* Ce2 Co2 Ge3 Si3 (space group C2): HSE formation energy from the elements -0.56 eV atom⁻¹
* Au2 Sn1 Y1 (space group I4/mmm): AM05 formation energy from the elements -0.71 eV atom⁻¹
* Ba3 S8 Sn2 Sr1 (space group C2): MS0 formation energy from the elements -1.60 eV atom⁻¹
* Ga3AlAsSb3 (space group Pmm2): rSCAN (remark: doubtful: it includes the strain energy of another functional's geometry) formation energy from the elements -0.31 eV atom⁻¹
* In1 Nb1 Ru2 (space group Fm-3m): r²SCAN formation energy from the elements -0.37 eV atom⁻¹
* Sn2STe (space group Pmn21): r2SCAN+rVV10 formation energy from the elements -0.39 eV atom⁻¹
* Ag1 Al1 Zn2 (space group I-4m2): r2SCAN+SOC formation energy from the elements 0.03 eV atom⁻¹
* Cl1 Lu1 O4 P2 (space group P4/mmm): PBEsol+D3 (remark: doubtful: it includes the strain energy of another functional's geometry) formation energy from the elements -1.76 eV atom⁻¹
* Al1 B2 Ga1 N4 (space group R3m): GGA-PBEsol formation energy from the elements -0.84 eV atom⁻¹
* N3 Zr4 (space group R-3m): GGA-PBEsol formation energy from the elements -1.69 eV atom⁻¹
* CaCuAl6 (space group P4/mmm): LAK formation energy from the elements -0.19 eV atom⁻¹
* Zr2WN3 (space group Immm): MACE-MPA-0 (machine-learned potential) formation energy from the elements -1.19 eV atom⁻¹
* Sc2InSbTe6 (space group Cm): SevenNet-0 (machine-learned potential) (remark: doubtful: it includes the strain energy of another functional's geometry) formation energy from the elements -0.72 eV atom⁻¹
* Co1 Ti3 (space group Immm): r²SCAN formation energy from the elements -0.14 eV atom⁻¹
* Lu3Pd6Ag2Au (space group C2/m): r²SCAN formation energy from the elements -0.81 eV atom⁻¹
* Nb1 O3 Sr1 (space group Imma): MACE-MPA-0 (machine-learned potential) formation energy from the elements -2.92 eV atom⁻¹